Simulation summary

With r2SCAN+D4, we obtain for antimony telluride iodide (No. 160) a theoretical minimum direct band gap of 1.10 eV. With HSE06 hybrid DFT, we obtain for Cs₂HgS (No. 160) a theoretical minimum direct band gap of 2.42 eV. With HSE06 hybrid DFT, we obtain for lead aluminate (No. 40) a theoretical minimum direct band gap of 5.27 eV. With HSE06 hybrid DFT, we obtain for Si2Cl3F (Cm) a theoretical minimum direct band gap of 2.94 eV. Calculations on Be(CN)2 (P42nm) with HSE06 hybrid DFT yield a theoretical minimum direct band gap of 7.72 eV. Calculations on BeAs2O6 (P-31m) with r2SCAN meta-GGA yield a theoretical minimum direct band gap of 3.52 eV. Calculations on Hg₃In₂Te₅Br₂ (No. 38) with r2SCAN+rVV10 yield a theoretical minimum direct band gap of 0.66 eV. Calculations on dolomite-type SrSn(BO₃)₂ (No. 148) with HSE06 hybrid DFT yield a theoretical minimum direct band gap of 6.33 eV, a crystal density of 4.51 g cm⁻³ and an energy relative to competing phases of -20 meV/atom. Calculations on Li₄CdAs₂ (No. 25) with HSE06 hybrid DFT yield a theoretical minimum direct band gap of 1.44 eV. Calculations on BaThAlP₃ (No. 63) with r2SCAN+rVV10 yield a theoretical minimum direct band gap of 0.93 eV. With HSE06 hybrid DFT, we obtain for Li₂(BF₄)(BH₄) (No. 81) a theoretical minimum direct band gap of 8.55 eV. With HSE06 hybrid DFT, we obtain for barium monouranate (No. 166) a theoretical minimum direct band gap of 3.71 eV. Calculations on MgSiH6 (R-3) with r2SCAN meta-GGA yield a theoretical minimum direct band gap of 2.71 eV. Calculations on Li₂TlLuO₄ (No. 119) with HSE06 hybrid DFT yield a theoretical minimum direct band gap of 2.64 eV. Calculations on ZrP₂O₆F₂ (No. 164) with HSE06 hybrid DFT yield a theoretical minimum direct band gap of 6.00 eV. Calculations on NaLiZn₂Sb₂ (No. 122) with HSE06 hybrid DFT yield a theoretical minimum direct band gap of 1.12 eV. Calculations on ZrBr₂Cl₂ (No. 65) with HSE06 hybrid DFT yield a theoretical minimum direct band gap of 2.71 eV. With vdW-DF-cx, we obtain for LiAuS (No. 67) a theoretical minimum direct band gap of 1.84 eV. Calculations on GeF2 (P212121) with HSE06 hybrid DFT yield a theoretical minimum direct band gap of 5.62 eV. With HSE06 hybrid DFT, we obtain for NbS₂Br₂ (No. 12) a theoretical minimum direct band gap of 2.29 eV. With HSE06 hybrid DFT, we obtain for Rb₂LiPO₄ (No. 36) a theoretical minimum direct band gap of 6.38 eV. Calculations on LiTiN₃ (No. 166) with r2SCAN+D4 yield a theoretical minimum direct band gap of 1.73 eV. Calculations on AcCrS₃ (No. 74) with HSE06 hybrid DFT yield a theoretical minimum direct band gap of 1.48 eV. With HSE06 hybrid DFT, we obtain for ThTeSe (No. 62) a theoretical minimum direct band gap of 0.53 eV.